First-principles data

- PdNi2 [Immm], ferromagnetic configuration: PBEsol net magnetic moment μ 0.58 μB per atom
- Eu6Pd6P17 [I-43m]: PBE+U net magnetic moment μ 1.41 μB per atom
- cementite (Fe3C), +1% axial strain in the [001] direction: LDA net magnetic moment μ 1.47 μB per atom; vs experiment: unstrained Fe3C (cementite, Pnma): saturation moment per atom 1.2 μB (291 K, average per Fe atom at 18 C)
- LaVGe3 [P63/mmc]: PBE net magnetic moment μ 0.00 μB per atom
- Li3Cr3TiO8 [C2/m]: r²SCAN net magnetic moment μ 0.20 μB per atom
- FeTaO2S2 [P2/m], on the lattice of FeTaO2Se2: LAK net magnetic moment μ 0.00 μB per atom
- KFeTi3O8 [Cm]: r²SCAN net magnetic moment μ 0.00 μB per atom
- Mn3GaN [Pm-3m]: PBE net magnetic moment μ 0.59 μB per atom
- NiBi2VO6 [R3]: PBE+U net magnetic moment μ 0.30 μB per atom
- CsCuVN2 [P-4m2]: LAK net magnetic moment μ 0.20 μB per atom
- o-LiMnO2, (010) biaxial strain, ε∥ = +1.5%, ε⊥ = 0: PBEsol net magnetic moment μ 0.00 μB per atom
- FeZnTe2 [P-4m2], (001) biaxial strain, ε = +2.4%: rev-vdW-DF2 net magnetic moment μ 0.00 μB per atom